Computed values

hexagonal Pd₄PtGe (P-6m2) was studied in DFT (LDA), where its DOS near EF (about ±0.2 eV) equals 0.853 states/eV per atom.